Computed values

intermetallic Ru2CuAl in Fm-3m, No. 225 by PET-OMat-S (machine-learned potential) -> formation energy -0.07 eV atom⁻¹
CaZr2SO8 in Cmmm, No. 65 by DFT-HSE06 -> formation energy -2.41 eV atom⁻¹
TiHfZr2 in P4/mmm by DFT-r2SCAN -> formation energy 0.10 eV atom⁻¹
intermetallic Ti4NbWAl6 in C2/m, No. 12 by MS-PBEl -> formation energy -0.34 eV atom⁻¹
SrMgIrGa in R3m by DFT-HSE06 -> formation energy -0.42 eV atom⁻¹
intermetallic Rh3CuNi4 in P4/mmm, No. 123 by DFT-PBEsol -> formation energy 0.05 eV atom⁻¹
sodium lanthanum indium chloride NaLaIn2Cl6 in R3, No. 146 by LAK (remark: doubtful: it includes the strain energy of another functional's geometry) -> formation energy -2.04 eV atom⁻¹
intermetallic NbPt3 in I4/mmm, No. 139 by DFT-PBEsol -> formation energy -0.68 eV atom⁻¹
MgHg3S2Te2 in R3m, No. 160 by r2SCAN+rVV10 (remark: doubtful: it includes the strain energy of another functional's geometry) -> formation energy -0.37 eV atom⁻¹
LaYOs2Ge2Si4 in Amm2, No. 38 by DFT-HSE06 -> formation energy -0.65 eV atom⁻¹
Al3P2As in P-4m2, No. 115 by DFT-r2SCAN -> formation energy -0.70 eV atom⁻¹
La2Cu4Zn2GaSn in C222, No. 21 by LAK (remark: doubtful: it includes the strain energy of another functional's geometry) -> formation energy -0.31 eV atom⁻¹
Ge5SSe3Te in I4mm, No. 107 by vdW-DF-cx -> formation energy -0.30 eV atom⁻¹
LaSi2NbO8 in I-4, No. 82 by r2SCAN+rVV10 -> formation energy -3.08 eV atom⁻¹
intermetallic Zr2TiCu in P4/mmm, No. 123 by PET-OMat-S (machine-learned potential) -> formation energy -0.09 eV atom⁻¹
hafnium zirconium titanium sulfide HfZrTiS6 in P3m1, No. 156 by r2SCAN+D3(BJ) -> formation energy -1.76 eV atom⁻¹
strontium lead molybdenum oxide SrPbMo2O8 in I-4, No. 82 by DFT-r2SCAN -> formation energy -2.38 eV atom⁻¹
intermetallic Ag2CuAl in Pmmm, No. 47 by DFT (LDA) -> formation energy -0.04 eV atom⁻¹
orthorhombic zinc tin nitride in Pna21, No. 33 by PET-MAD-S 1.6 (machine-learned potential) -> formation energy -0.14 eV atom⁻¹
Y2SbTe in R-3m, No. 166 by DFT (LDA) -> formation energy -1.41 eV atom⁻¹
Ti2TaSb in P4/mmm by DFT-PBEsol -> formation energy -0.36 eV atom⁻¹
ZnSiPAs in I212121, No. 24 by r2SCAN-L -> formation energy -0.30 eV atom⁻¹
PtZn2 in I4/mmm by SCAN -> formation energy -0.37 eV atom⁻¹
tantalum ruthenium nitride Ta3RuN4 in P-3m1, No. 164 by PET-MAD-S 1.6 (machine-learned potential) -> formation energy -0.84 eV atom⁻¹
Ga3AlP3As in Pmm2, No. 25 by PBEsol+D3 (remark: doubtful: it includes the strain energy of another functional's geometry) -> formation energy -0.40 eV atom⁻¹
Au2CuSbS4 in I-42m, No. 121 by r2SCAN+SOC -> formation energy -0.06 eV atom⁻¹
MoSnS2Te2 in C2, No. 5 by PET-OMat-S (machine-learned potential) -> formation energy -0.20 eV atom⁻¹
Cs2Au2ZnHgTe4 in C222, No. 21 by DFT-PBEsol -> formation energy -0.48 eV atom⁻¹
intermetallic ZnCo2Ga in Fm-3m, No. 225 by PET-OMat-S (machine-learned potential) -> formation energy -0.17 eV atom⁻¹
ordered GeS0.8Te0.2 in R-3m, No. 166 by PET-OMat-S (machine-learned potential) -> formation energy -0.16 eV atom⁻¹
intermetallic ZrRuRhGa in F-43m, No. 216 by WC -> formation energy -0.78 eV atom⁻¹
GaAl4N2P3 in I-4m2 by DFT-PBEsol -> formation energy -0.65 eV atom⁻¹